DFT results

compound; symmetry; functional; result
Na6BeO4; P63mc; r²SCAN; "hydrostatic piezoelectric coefficient dh 0.5 pC/N; algebraically smallest principal piezoelectric strain constant under a polar-axis field -2.3 pC/N; largest shear piezoelectric strain constant 6.5 pC/N; maximum thickness-shear mode (TSM) coupling k² 3.0 %"
Cu2B2SeS3; C2; r²SCAN; "hydrostatic piezoelectric coefficient dh 0.2 pC/N; algebraically smallest principal piezoelectric strain constant under a polar-axis field -0.5 pC/N; largest shear piezoelectric strain constant 2.4 pC/N; maximum thickness-shear mode (TSM) coupling k² 0.3 %; thin-film sensor figure of merit (FOM) under substrate clamping 2.6 GV/m"
YGaAlN3; Cc; r²SCAN; "hydrostatic piezoelectric coefficient dh 1.2 pC/N; largest shear piezoelectric strain constant 15.0 pC/N; maximum thickness-shear mode (TSM) coupling k² 12.5 %"
Zr2TiGeO8; I-42m; r²SCAN; "hydrostatic piezoelectric coefficient dh 0.0 pC/N; largest shear piezoelectric strain constant 22.2 pC/N; maximum thickness-shear mode (TSM) coupling k² 9.1 %"
NaGeSi2As3; P63; r²SCAN; "hydrostatic piezoelectric coefficient dh 8.2 pC/N; algebraically smallest principal piezoelectric strain constant under a polar-axis field -2.7 pC/N; largest shear piezoelectric strain constant 12.7 pC/N; maximum thickness-shear mode (TSM) coupling k² 2.9 %"
aluminium nitride; -; r²SCAN; "hydrostatic piezoelectric coefficient dh 0.9 pC/N; algebraically smallest principal piezoelectric strain constant under a polar-axis field -2.1 pC/N; largest shear piezoelectric strain constant 6.0 pC/N; maximum thickness-shear mode (TSM) coupling k² 6.2 %"
CaMgZn2O4; Pmn21; r²SCAN; "hydrostatic piezoelectric coefficient dh 2.3 pC/N; algebraically smallest principal piezoelectric strain constant under a polar-axis field -12.3 pC/N; largest shear piezoelectric strain constant 30.9 pC/N; maximum thickness-shear mode (TSM) coupling k² 28.2 %"
Al4Si3N8; P3m1; r²SCAN; "hydrostatic piezoelectric coefficient dh 1.0 pC/N; algebraically smallest principal piezoelectric strain constant under a polar-axis field -1.2 pC/N; largest shear piezoelectric strain constant 5.1 pC/N; maximum thickness-shear mode (TSM) coupling k² 4.6 %; thin-film sensor figure of merit (FOM) under substrate clamping 8.5 GV/m"
LiZnBS3; Cc; r²SCAN; "hydrostatic piezoelectric coefficient dh 11.3 pC/N; largest shear piezoelectric strain constant 11.7 pC/N; maximum thickness-shear mode (TSM) coupling k² 4.1 %; thin-film sensor figure of merit (FOM) under substrate clamping 1.7 GV/m"
Mg2SnGeN4; Pmn21; r²SCAN; "hydrostatic piezoelectric coefficient dh 0.7 pC/N; algebraically smallest principal piezoelectric strain constant under a polar-axis field -4.1 pC/N; largest shear piezoelectric strain constant 9.5 pC/N; maximum thickness-shear mode (TSM) coupling k² 8.4 %"
Mg2AlTaN4; Pmn21; r²SCAN; "hydrostatic piezoelectric coefficient dh 4.1 pC/N; algebraically smallest principal piezoelectric strain constant under a polar-axis field -6.1 pC/N; largest shear piezoelectric strain constant 16.9 pC/N; maximum thickness-shear mode (TSM) coupling k² 15.4 %; thin-film sensor figure of merit (FOM) under substrate clamping 13.6 GV/m"
KNa2PO4; Pmn21; r²SCAN; "hydrostatic piezoelectric coefficient dh 3.1 pC/N; algebraically smallest principal piezoelectric strain constant under a polar-axis field -7.8 pC/N; largest shear piezoelectric strain constant 55.7 pC/N; maximum thickness-shear mode (TSM) coupling k² 23.5 %"
rhombohedral barium metatitanate; -; r²SCAN; "hydrostatic piezoelectric coefficient dh 23.5 pC/N; algebraically smallest principal piezoelectric strain constant under a polar-axis field 5.3 pC/N; largest shear piezoelectric strain constant 330.1 pC/N; maximum thickness-shear mode (TSM) coupling k² 78.5 %"
Mg3Te2I2; Pmn21; r2SCAN+rVV10; "hydrostatic piezoelectric coefficient dh 3.5 pC/N; algebraically smallest principal piezoelectric strain constant under a polar-axis field -4.4 pC/N; largest shear piezoelectric strain constant 16.3 pC/N; maximum thickness-shear mode (TSM) coupling k² 3.8 %"
BeGaHfN3; Cc; r²SCAN; "hydrostatic piezoelectric coefficient dh 5.6 pC/N; largest shear piezoelectric strain constant 19.8 pC/N; maximum thickness-shear mode (TSM) coupling k² 17.0 %"